DFT results

Crystal  Case  Functional  Remark  Adsorption energy of the intact molecule, negative when bound [eV]
amorphous SiO2 with 4.1 OH per 100 Å² of surface  tetrakis(dimethylamido)titanium adsorbed on a full inhibitor layer of bis(dimethylamino)dimethylsilane (bound by SiMe2(NMe2)2 + H* → SiC4H12N* + C2H7N; 2.1 per nm²), less one molecule per cell,, lateral cell area: 1.45 nm²  optB88-vdW//r²SCAN+rVV10  not checked against measurements; one patch of a glass that a learned potential made; the reference layer relaxed to a lower form; the slab has a lower form  -1.03
bare W(110)  MoO2Cl2 adsorbed on a full inhibitor layer of bis(dimethylamino)dimethylsilane (bound by SiMe2(NMe2)2 → SiC4H12N* + C2H6N*; 1.3 per nm²), 1.48 nm² cell  r²SCAN+rVV10  not checked against measurements  -3.56
clean (100)-oriented TiN surface  tricarbonyl(trimethylenemethane)ruthenium adsorbed on a full inhibitor layer of 3-hexyne (bound by hexyne → C6H9* + ½ H2; 2.8 per nm²), lateral cell area: 1.78 nm²  r²SCAN+rVV10  not checked against measurements; its electronic state is in doubt  -0.59
pristine Ru(0001)  1-octanethiol adsorbed, lateral cell area: 1.57 nm²  optB88-vdW//r²SCAN+rVV10  not checked against measurements; crowded by its periodic images  -2.25
amorphous Al2O3 with 7.2 OH per 100 Å² of surface  MoO2Cl2 adsorbed on a full inhibitor layer of pivalic acid (bound by tBuCOOH + OH* → C5H9O2* + H2O; 3.6 per nm²), less one molecule per cell,, lateral cell area: 1.11 nm²  rev-vdW-DF2//r²SCAN+rVV10  not checked against measurements; one patch of a glass that a learned potential made; the slab has a lower form  -0.86
pristine Cu(111)  Hf(NO3)4 adsorbed on a full inhibitor layer of acetic acid (bound by AcOH → C2H3O2* + ½ H2; 6.7 per nm²), lateral cell area: 1.48 nm²  rev-vdW-DF2//r²SCAN+rVV10  not checked against measurements; the adsorbed precursor has a lower state, perhaps behind a barrier  -0.58
amorphous Si3N4 with 4.3 NH2 and 4.3 NH per 100 Å² of surface  MoCl5 adsorbed on a full inhibitor layer of pivalic acid (bound by tBuCOOH + NH2* → C5H9O2* + NH3; 3.4 per nm²), lateral cell area: 1.16 nm²  HSE06-D3(BJ)//r²SCAN+rVV10  not checked against measurements; its electronic state is in doubt; one patch of a glass that a learned potential made; the slab has a lower form  -0.47
pristine Mo(110)  bis(ethylcyclopentadienyl)ruthenium adsorbed on a full inhibitor layer of acetylacetone (enol) (bound by Hacac → C5H7O2* + ½ H2; 3.3 per nm²), lateral cell area: 1.54 nm²  optB88-vdW//r²SCAN+rVV10  not checked against measurements  -0.81